Computed values

Compound	Symmetry	Method	Hole mass (harmonic mean over directions) [m_e]	Shear modulus (Hill average) [GPa]	Young's modulus (Hill average) [GPa]	Elastic constant C11 [GPa]	Elastic constant C12 [GPa]
Pb3H4Br2	#164	r2SCAN meta-GGA	0.460	8.51	22.06	43.06	17.59